Calculated properties

cubic ZrO2 [Fm-3m], at 6 GPa by DFT (PBE) => a 5.075 angstrom, ρ 6.262 g/cm3, avg. NN distance r_NN 2.197 angstrom [experiment: ZrO2 (cubic, Fm-3m) at ambient pressure: density 5.89 g/cm³ (single crystal); ZrO2 (fluorite, Fm-3m) at ambient pressure: a = 5.07 Å]
mazorite (Ba₃P₂O₈) by DFT (PBEsol) => a 5.596 angstrom, c-axis lattice parameter 21.01 angstrom, ρ 5.263 g/cm3, avg. NN distance r_NN 1.812 angstrom [experiment: a = 5.601, c = 21 Å (rhombohedral, hexagonal axes), density 5.25 g/cm³]
PtTiSe₄ [P2/m], at 4 GPa by r2SCAN+D3(BJ) => a 5.553 angstrom, unit-cell parameter b 3.609 angstrom, c-axis lattice parameter 6.017 angstrom, ρ 7.697 g/cm3, avg. NN distance r_NN 2.514 angstrom, minimum first-shell distance around Pt 2.500 angstrom
ordered Hf₀.₂₅Ti₀.₇₅O₂ [Cm] by DFT (PBEsol) => a 12.49 angstrom, unit-cell parameter b 3.833 angstrom, c-axis lattice parameter 8.722 angstrom, ρ 4.998 g/cm3, avg. NN distance r_NN 1.854 angstrom, interaxial angle β in the conventional cell 134.3 °
ordered In₀.₂₅Ga₀.₇₅Se₀.₅S₀.₅ [P3m1] by PBE+D3(BJ) => a 3.755 angstrom, c-axis lattice parameter 15.90 angstrom, ρ 4.669 g/cm3, avg. NN distance r_NN 2.461 angstrom, minimum first-shell distance around Se 2.477 angstrom, longest center-to-vertex distance in the Se coordination polyhedron 2.478 angstrom
Ta₄ZrC₅ [R3̄m], at 5 GPa by DFT (PBE) => a 3.178 angstrom, c-axis lattice parameter 38.97 angstrom, ρ 12.79 g/cm3, avg. NN distance r_NN 2.237 angstrom, minimum first-shell distance around Ta 2.227 angstrom, longest center-to-vertex distance in the Ta coordination polyhedron 2.242 angstrom
TaLi₂SbO₆ [R3], at 3 GPa by DFT (PBE) => a 5.147 angstrom, c-axis lattice parameter 13.74 angstrom, ρ 6.519 g/cm3, avg. NN distance r_NN 1.971 angstrom, minimum first-shell distance around Sb 1.974 angstrom, longest center-to-vertex distance in the Sb coordination polyhedron 2.021 angstrom
ordered Ba₀.₅Ca₀.₅TiO₃ [P4/mmm], +4.5% biaxial strain in the (110) plane by r2SCAN meta-GGA => a 3.972 angstrom, c-axis lattice parameter 8.201 angstrom, ρ 4.749 g/cm3, avg. NN distance r_NN 2.139 angstrom, minimum first-shell distance around O 1.964 angstrom, longest center-to-vertex distance in the O coordination polyhedron 2.137 angstrom
ordered WSe₁.₂₅Te₀.₇₅ [Cm], +0.8% biaxial strain in the (100) plane by PBE+D3(BJ) => a 26.97 angstrom, unit-cell parameter b 3.386 angstrom, c-axis lattice parameter 5.859 angstrom, ρ 9.622 g/cm3, avg. NN distance r_NN 2.588 angstrom, minimum first-shell distance around Se 2.532 angstrom
Sr2FeTaO6 [P4/mmm] by r2SCAN meta-GGA => a 3.962 angstrom, c-axis lattice parameter 8.100 angstrom, ρ 6.636 g/cm3, avg. NN distance r_NN 2.108 angstrom, minimum first-shell distance around O 1.957 angstrom, longest center-to-vertex distance in the O coordination polyhedron 2.093 angstrom
ordered ScTe₀.₅Se₀.₅ [P3m1], -2.25% uniaxial strain along [1-100] by PBE+D3(BJ) => a 3.784 angstrom, c-axis lattice parameter 22.53 angstrom, ρ 5.215 g/cm3, avg. NN distance r_NN 2.755 angstrom, minimum first-shell distance around Te 2.787 angstrom, longest center-to-vertex distance in the Te coordination polyhedron 2.914 angstrom
ordered Ga₀.₅Al₀.₅N [P3m1], P3m1 order with 50% unlike pairs by DFT (PBE) => a 3.171 angstrom, c-axis lattice parameter 15.43 angstrom, ρ 4.624 g/cm3, avg. NN distance r_NN 1.922 angstrom
ordered Sn₀.₂₅Ge₀.₇₅S₀.₂₅Se₀.₇₅ [Pmm2], -0.75% uniaxial strain along [001] by DFT (PBEsol) => a 3.944 angstrom, unit-cell parameter b 5.635 angstrom, c-axis lattice parameter 8.004 angstrom, ρ 5.653 g/cm3, avg. NN distance r_NN 2.676 angstrom, minimum first-shell distance around Se 2.641 angstrom
NbW₃S₄Te₄ [P3m1] by PBE+D3(BJ) => a 3.349 angstrom, c-axis lattice parameter 25.55 angstrom, ρ 8.585 g/cm3, avg. NN distance r_NN 2.533 angstrom
TaZr₂TiSi₄ [Pmmm] by DFT (PBEsol) => a 3.716 angstrom, unit-cell parameter b 4.562 angstrom, c-axis lattice parameter 7.598 angstrom, ρ 6.749 g/cm3, avg. NN distance r_NN 2.624 angstrom
MnTi₉O₂₀ [C2/m] by PBE+U => a 13.56 angstrom, unit-cell parameter b 6.546 angstrom, c-axis lattice parameter 7.203 angstrom, interaxial angle β in the conventional cell 94.60 °